1. Pt₄La₃Sb₄ (#71): r²SCAN cell volume per atom 24.7 Å^3/atom
2. AlCuSc₄ (#8): r²SCAN cell volume per atom 21.1 Å^3/atom